Simulation summary

Crystal & Space group & Case & Functional & Electron work function [eV] \\
\hline
(001) ordered W$_{0.75}$Mo$_{0.25}$ surface & P4/mmm & terminated by half a plane of WMo over 2 W & r²SCAN & 3.80 \\
(100) GaMg$_3$Sr surface & P2$_1$/m & terminated by Mg over Sr & r²SCAN & 3.05 \\
Pt8Al21 & I41/a & (100) surface, ending in Al over Al and Pt2Al3 & r²SCAN & 4.45 \\
(111) B2 GaRh surface & Pm$\bar{3}$m & terminated by Ga over Rh & r²SCAN & 4.76 \\
(211) Ir$_4$Ca$_3$Ge$_4$ surface & I$\bar{4}$3m & terminated by CaIrGe over 2 Ir & r²SCAN & 3.76 \\
(110) AlVMn$_2$ surface & Fm$\bar{3}$m & terminated by AlVMn2 over AlVMn2 & r²SCAN & 4.50 \\
(0001) GaZn$_2$Pt surface & P6$_3$/mmc & terminated by Zn over PtGa & r²SCAN & 4.12 \\
(010) Al$_3$Fe$_3$Si$_2$ surface & P$\bar{1}$ & terminated by 2 Al over Fe & r²SCAN & 4.29 \\
(10$\bar{1}$0) HfTe surface & P$\bar{6}$m2 & terminated by Hf over Te & r²SCAN & 3.30 \\
(010) alpha-Bi$_2$Pd surface & C2/m & terminated by Bi2Pd over Bi2Pd & r²SCAN & 4.27 \\
(001) In$_2$Cu$_2$PdNiZr$_2$ surface & P$\bar{4}$m2 & terminated by half a plane of PdCu over ZrIn & r²SCAN & 4.18 \\
(01$\bar{1}$2) Ru$_3$Ti$_2$As$_2$ surface & R3m & terminated by half a plane of Ru over As & r²SCAN & 4.69 \\